First-principles data

In3Al4P7 (space group R3m) by PBEsol => lattice constant a 3.989 Å, lattice constant c 68.46 Å, density 3.534 g/cm³, mean distance to the nearest neighbour 2.399 Å, shortest distance from In to its first shell of neighbours 2.493 Å, longest distance from In to its first shell of neighbours 2.545 Å